Calculated properties

Task: estimate the DFT (PBEsol) result for the (11-20) surface plane of In₂NAs (R3m, no. 160) (slab thickness = 5.8 Å).
Answer: electron affinity 4.6 eV

Task: estimate the DFT (PBE) result for the (010) surface plane of indium gallium aluminum phosphide (InGaAlP₃) (Cm, no. 8) (slab thickness = 4.0 Å).
Answer: electron affinity 3.6 eV

Task: estimate the WC result for the (110) surface of InGa2P3 (Cmc21) (3.9 Å film).
Answer: electron affinity 3.5 eV

Q: What does DFT (PBEsol) give for the (11-20) surface plane of ZnSiN₂ (R-3m, no. 166) (slab thickness = 8.5 Å)?
A: The electron affinity is 4.0 eV.

Task: estimate the DFT (PBEsol) result for a film, in (11-20) orientation, of ZnSiCS (thickness t ≈ 8 Å (ordered-cell indices)).
Answer: electron affinity 4.1 eV

Q: What does PBE0@PBE give for the (10-10) surface plane of magnesium sulfide (MgS) (P6₃mc, no. 186) (slab thickness = 3.5 Å)?
A: The electron affinity is 2.0 eV.

In experiments on AlN (phase not stated), the electron affinity is 1.9 eV (clean surface, approximate).
Task: estimate the RPBE result for the (110) surface of AlN (F-43m) (9.3 Å film).
Answer: electron affinity 3.0 eV

Q: What does HSE06 hybrid DFT give for the (11-20) surface plane of mercury zinc telluride (HgZnTe₂) (P3m1, no. 156) (slab thickness = 8.9 Å)?
A: The electron affinity is 3.6 eV.

Task: estimate the DFT-LDA result for a sheet of Sn4S5Se3 (P3m1) (1 layer) (remark: doubtful).
Answer: electron affinity 5.5 eV

Experiment gives the (110) surface of AlSb (F-43m) an electron affinity of 3.6 eV (single crystal, (110) face, 300 K).
Q: What does HSE06@PBE give for the (110) surface plane of aluminum antimonide (AlSb) (F-43m, no. 216) (slab thickness = 4.4 Å)?
A: The electron affinity is 3.4 eV.

Q: What does DFT (PBEsol) give for As substituting for S in a sheet of Al2SeS (1 in 8)?
A: The electron affinity is 5.2 eV.

Q: What does optB86b-vdW give for the (11-20) surface plane of InB₃P₂Sb₂ (R3m, no. 160) (slab thickness = 9.3 Å)?
A: The electron affinity is 4.5 eV.

Q: What does rSCAN give for the (11-20) surface plane of Al₃NPAs (P3m1, no. 156) (slab thickness = 7.3 Å)?
A: The electron affinity is 3.9 eV.

Task: estimate the DFT-LDA result for a 2D sheet of Ge₄H.
Answer: electron affinity 4.3 eV

Q: What does HSE06 hybrid DFT give for the (010) surface of Hg3S2Se (Cm) (12.6 Å film)?
A: The electron affinity is 4.8 eV.

As measured, Ta2O5 (phase not stated) has an electron affinity of 3.3 eV.
Q: What does RPBE give for the (010) surface plane of tantalum oxide (Ta₂O₅) (Cmmm, no. 65) (slab thickness = 19.5 Å)?
A: The electron affinity is 4.7 eV.

Q: What does HSE06 hybrid DFT give for the (010) surface plane of beta-PtI₂ (slab thickness = 8.5 Å) (remark: doubtful: the step to a band edge, which was taken from another method's bands, may not hold here)?
A: The electron affinity is 5.0 eV.

Q: What does HSE06@PBE give for the (11-20) surface plane of SnGeSeTe (R3m, no. 160) (slab thickness = 8.4 Å)?
A: The electron affinity is 3.9 eV.

Task: estimate the HSE06@PBE result for the (110) surface plane of GeSiO₄ (I4₁md, no. 109) (slab thickness = 8.6 Å).
Answer: electron affinity 5.0 eV

Task: estimate the r2SCAN meta-GGA result for the (100) surface plane of strontium hafnium oxide (SrHfO₃) (Pnma, no. 62) (slab thickness = 11.6 Å).
Answer: electron affinity 1.8 eV

Task: estimate the DFT (PBEsol) result for the (11-20) surface plane of wurtzite CuCl (slab thickness = 5.6 Å).
Answer: electron affinity 3.4 eV

When KCl (Fm-3m) is measured, the electron affinity is 0.38 eV (single crystal, additively coloured crystal with K colloids, 300-450 C, assuming metal work function 2.2 eV, electronic conductivity temperature dependence).
Task: estimate the DFT (PBE) result for the (001) surface plane of B1 KCl (slab thickness = 6.2 Å).
Answer: electron affinity 1.3 eV

Q: What does DFT (PBEsol) give for the (101) surface plane of Bi₂O₂Se (I4/mmm, no. 139) (slab thickness = 3.7 Å)?
A: The electron affinity is 3.4 eV.

Q: What does PBE0@PBE give for the (100) surface plane of SiGe (C2/m, no. 12) (H-passivated thin film, t = 11.9 Å)?
A: The electron affinity is 2.9 eV.

Task: estimate the HSE06@PBE result for the (11-20) surface plane of GeSi₅ (P3m1, no. 156) (H-passivated thin film, t = 7.7 Å).
Answer: electron affinity 3.2 eV

Task: estimate the r2SCAN+D3(BJ) result for a sheet of PbZnTe2 (P63mc) (3 layers) (remark: doubtful).
Answer: electron affinity 4.0 eV

Q: What does DFT (PBEsol) give for a sheet of Al3GaTe2SeS (remark: doubtful)?
A: The electron affinity is 3.8 eV.

Task: estimate the PBE+D3(BJ) result for a sheet of HfSSe (P3m1) (4 layers) (remark: doubtful).
Answer: electron affinity 5.2 eV

Q: What does DFT (PBE) give for the (11-20) surface plane of CuPt-ordered AlGaAs₂ (slab thickness = 12.2 Å)?
A: The electron affinity is 4.1 eV.

In experiments on Li3Sb (hexagonal, P63/mmc), the electron affinity is 2.9 eV (n-type photocathode).
Q: What does DFT (PBE) give for the (110) surface plane of lithium antimonide (Li₃Sb) (Fm-3m, no. 225) (slab thickness = 18.5 Å)?
A: The electron affinity is 3.0 eV.

Task: estimate the PBE+D3(BJ) result for the (110) surface plane of zincblende BP (slab thickness = 8.0 Å).
Answer: electron affinity 5.1 eV

Task: estimate the DFT (PBEsol) result for a 2D sheet of CdCl2-type NiI₂ (layer count 1) (remark: not the ground state).
Answer: electron affinity 4.9 eV